At the ωB97X-D3(BJ) level, the gas-phase oxidative addition NbHCp2 + CH3OH → NbH2(CH3O)Cp2 shows a Hirshfeld stockholder charge of the first reactant's niobium atom of 0.39 e, a R_O–H (reacting bond in reactant 2) of 0.96 Å, a Mayer bond order in reactant 2 of the O–H bond involved in the reaction of 0.98 and a Hirshfeld (stockholder) charge of oxygen in the second reactant of -0.26 e.